Simulation summary

With AMSET without the carriers' screening of phonons (r2SCAN's bands fitted to HSE06's, with spin-orbit coupling), we obtain for NaTl6In7S14 (R-3, No. 148) (temperature: 600, bands: hse06, carriers: electrons, doping: 19) a Seebeck coefficient calculated with AMSET at 600 K and an electron concentration of 10¹⁹ cm⁻³ of -321 μV/K, an AMSET-calculated power factor (PF) at 600 K, maximised over electron concentration of 8.6 μW/(cm K²), an n-type PF_max at 600 K (AMSET, best axis) of 10.2 μW/(cm K²), an n-type power factor anisotropy at 600 K (AMSET, best-axis peak over worst-axis value at the same doping) of 1.3 and a peak dimensionless figure of merit for electron carriers at 600 K with an assumed phonon thermal conductivity κph of 0.39. With AMSET without the carriers' screening of phonons (r2SCAN's bands fitted to HSE06's, with spin-orbit coupling), we obtain for Sr2Ge (Fm-3m, No. 225) (temperature: 600, bands: hse06, carriers: electrons, doping: 19) a Seebeck coefficient calculated with AMSET at 600 K and an electron concentration of 10¹⁹ cm⁻³ of -413 μV/K, an AMSET-calculated power factor (PF) at 600 K, maximised over electron concentration of 13.3 μW/(cm K²) and a peak dimensionless figure of merit for electron carriers at 600 K with an assumed phonon thermal conductivity κph of 0.53. With AMSET without the carriers' screening of phonons (r2SCAN's bands fitted to HSE06's, with spin-orbit coupling), we obtain for Th3P4 (I-43d, No. 220) (temperature: 600, bands: hse06, carriers: electrons, doping: 19) a Seebeck coefficient calculated with AMSET at 600 K and an electron concentration of 10¹⁹ cm⁻³ of -283 μV/K, an AMSET-calculated power factor (PF) at 600 K, maximised over electron concentration of 20.7 μW/(cm K²), an n-type PF_max at 600 K (AMSET, best axis) of 20.7 μW/(cm K²), an n-type power factor anisotropy at 600 K (AMSET, best-axis peak over worst-axis value at the same doping) of 1.0 and a peak dimensionless figure of merit for electron carriers at 600 K with an assumed phonon thermal conductivity κph of 0.71. Calculations on ordered TlIn0.5Al0.5Te2 (P4/nbm, No. 125) (temperature: 600, bands: hse06, carriers: electrons, doping: 19) with AMSET without the carriers' screening of phonons (r2SCAN's bands fitted to HSE06's, with spin-orbit coupling) yield a Seebeck coefficient calculated with AMSET at 600 K and an electron concentration of 10¹⁹ cm⁻³ of -395 μV/K, an AMSET-calculated power factor (PF) at 600 K, maximised over electron concentration of 12.0 μW/(cm K²), an n-type PF_max at 600 K (AMSET, best axis) of 16.7 μW/(cm K²), an n-type power factor anisotropy at 600 K (AMSET, best-axis peak over worst-axis value at the same doping) of 1.7 and a peak dimensionless figure of merit for electron carriers at 600 K with an assumed phonon thermal conductivity κph of 0.47. Calculations on Pb7Bi4Te11Se2 (C2/m, No. 12) with AMSET without the carriers' screening of phonons (r2SCAN's bands fitted to HSE06's, with spin-orbit coupling) yield a Seebeck coefficient calculated with AMSET at 600 K and an electron concentration of 10¹⁹ cm⁻³ of -188 μV/K, a polar optical phonon scattering rate of electrons in the pure crystal at 600 K of 93.5 per ps and a ratio of POP to total scattering rate for electrons in the pristine crystal at T = 600 K of 91 %. Calculations on ZnSb2 (P41212, No. 92) (temperature: 600, carriers: electrons, doping: 19) with AMSET, without screening, in r2SCAN with spin-orbit coupling yield a Seebeck coefficient calculated with AMSET at 600 K and an electron concentration of 10¹⁹ cm⁻³ of -473 μV/K. Calculations on PbSnS2 (P21/c, No. 14) (temperature: 600, bands: hse06, carriers: electrons, doping: 19) with AMSET without the carriers' screening of phonons (r2SCAN's bands fitted to HSE06's, with spin-orbit coupling) yield a Seebeck coefficient calculated with AMSET at 600 K and an electron concentration of 10¹⁹ cm⁻³ of -326 μV/K, an AMSET-calculated power factor (PF) at 600 K, maximised over electron concentration of 13.8 μW/(cm K²), an n-type PF_max at 600 K (AMSET, best axis) of 32.3 μW/(cm K²), an n-type power factor anisotropy at 600 K (AMSET, best-axis peak over worst-axis value at the same doping) of 7.8 and a peak dimensionless figure of merit for electron carriers at 600 K with an assumed phonon thermal conductivity κph of 0.52. Calculations on ordered In0.5Ga0.5Te (R3m, No. 160) (temperature: 600, bands: hse06, carriers: electrons, doping: 19) with AMSET without the carriers' screening of phonons (r2SCAN's bands fitted to HSE06's, with spin-orbit coupling) yield a Seebeck coefficient calculated with AMSET at 600 K and an electron concentration of 10¹⁹ cm⁻³ of -393 μV/K, an AMSET-calculated power factor (PF) at 600 K, maximised over electron concentration of 41.8 μW/(cm K²), an n-type PF_max at 600 K (AMSET, best axis) of 50.1 μW/(cm K²), an n-type power factor anisotropy at 600 K (AMSET, best-axis peak over worst-axis value at the same doping) of 2.0 and a peak dimensionless figure of merit for electron carriers at 600 K with an assumed phonon thermal conductivity κph of 1.27. With AMSET without the carriers' screening of phonons (r2SCAN's bands fitted to HSE06's, with spin-orbit coupling), we obtain for Ag3Cu5O4 (C2/m, No. 12) (temperature: 600, bands: hse06, carriers: electrons, doping: 19) a Seebeck coefficient calculated with AMSET at 600 K and an electron concentration of 10¹⁹ cm⁻³ of -426 μV/K, an AMSET-calculated power factor (PF) at 600 K, maximised over electron concentration of 7.3 μW/(cm K²), an n-type PF_max at 600 K (AMSET, best axis) of 9.9 μW/(cm K²), an n-type power factor anisotropy at 600 K (AMSET, best-axis peak over worst-axis value at the same doping) of 2.3 and a peak dimensionless figure of merit for electron carriers at 600 K with an assumed phonon thermal conductivity κph of 0.36. With AMSET without the carriers' screening of phonons (r2SCAN's bands fitted to HSE06's, with spin-orbit coupling), we obtain for K2Hg3NiO6 (R-3, No. 148) (temperature: 600, bands: hse06, carriers: electrons, doping: 19) a Seebeck coefficient calculated with AMSET at 600 K and an electron concentration of 10¹⁹ cm⁻³ of -606 μV/K, an AMSET-calculated power factor (PF) at 600 K, maximised over electron concentration of 2.2 μW/(cm K²), an n-type PF_max at 600 K (AMSET, best axis) of 2.2 μW/(cm K²), an n-type power factor anisotropy at 600 K (AMSET, best-axis peak over worst-axis value at the same doping) of 1.0 and a peak dimensionless figure of merit for electron carriers at 600 K with an assumed phonon thermal conductivity κph of 0.13. Calculations on Ag2HgSiTe4 (Pc, No. 7) (temperature: 600, bands: hse06, carriers: electrons, doping: 19) with AMSET without the carriers' screening of phonons (r2SCAN's bands fitted to HSE06's, with spin-orbit coupling) yield a Seebeck coefficient calculated with AMSET at 600 K and an electron concentration of 10¹⁹ cm⁻³ of -127 μV/K, an AMSET-calculated power factor (PF) at 600 K, maximised over electron concentration of 4.6 μW/(cm K²), an n-type PF_max at 600 K (AMSET, best axis) of 5.0 μW/(cm K²), an n-type power factor anisotropy at 600 K (AMSET, best-axis peak over worst-axis value at the same doping) of 1.2 and a peak dimensionless figure of merit for electron carriers at 600 K with an assumed phonon thermal conductivity κph of 0.23. With AMSET without the carriers' screening of phonons (r2SCAN's bands fitted to HSE06's, with spin-orbit coupling), we obtain for Ga4SnTe9 (P4, No. 75) (temperature: 600, bands: hse06, carriers: electrons, doping: 19) a Seebeck coefficient calculated with AMSET at 600 K and an electron concentration of 10¹⁹ cm⁻³ of -252 μV/K, an AMSET-calculated power factor (PF) at 600 K, maximised over electron concentration of 11.5 μW/(cm K²), an n-type PF_max at 600 K (AMSET, best axis) of 16.9 μW/(cm K²), an n-type power factor anisotropy at 600 K (AMSET, best-axis peak over worst-axis value at the same doping) of 2.0 and a peak dimensionless figure of merit for electron carriers at 600 K with an assumed phonon thermal conductivity κph of 0.49.